Computed values

[rev-vdW-DF2] CoCp2 adsorbed on Ru(0001), with a quarter layer of O in hcp hollows (2×2), molecularly adsorbed at 0.99 per nm²: closest bonding distance of adsorbate C to surface Ru = 2.27 Å